Computed values

Crystal; Symmetry; Case; Functional; Remark; Result
gaseous Fe(acac)2; -; name: bis(acetylacetonato)iron; ωB97M-V//ωB97X-D3(BJ); "not checked against measurements; spin-contaminated; not a one-electron transition, so may not be a spectrum's first strong band"; vertical detachment energy (VDE) of the anion 0.53 eV
Si(001)–Al2O3 interface; -; "Al atom (bonded to 5 O at 1.76 to 1.97 Å; 1.9 Å from the defect's centre; 2.1 Å into the amorphous Al2O3 from the interface) at an O vacancy (charge 0; 0.2 Å into the amorphous Al2O3 from the interface) in a stack"; PBEsol ΔSCF on HSE06 geometries; "atoms' shifts narrowly missed their lab check; one small model of the interface; includes a wider rearrangement of the stack; the frozen core made Al's shifts 12% off in test molecules"; "change in the same atom's Al 2p binding energy on introducing the defect -0.09 eV; initial-state contribution to the Al 2p core-level shift relative to the same atom without the defect -0.01 eV; final-state component of the Al 2p CLS vs. the same atom in the defect-free cell -0.08 eV"
orthorhombic ZrSi2; No. 63; point defect Cu_Si, Si 4c site with nearest-neighbor Si at 2.39 Å; RPBE + defect scattering theory; "not checked against measurements; may not be converged with the cell's size"; Tr(Δρ_0)/(3c) (c → 0) 17.6 μΩ cm per at.%
a-InGaZnO4 (low density, 5.53 g/cc); -; "O atom (bonded to 1 In, 2 Ga and 1 Zn; 3.50 Å from the defect) at interstitial H (charge -1; as H on metal; nearest metals In at 1.9 Å, In at 2.0 Å, Zn at 2.2 Å, Ga at 3.2 Å and Zn at 3.3 Å)"; r2SCAN; "not checked against measurements; a learned potential made the glass; usually not the lowest form at this charge; without the cell's charged background, about 0.2 eV higher per unit of positive charge; with the core hole its sign may differ"; "O 1s binding energy shift without final-state effects, relative to the O average in the defect-free film 0.72 eV; O 1s BE shift (initial state only, same atom, defective minus pristine) -0.03 eV"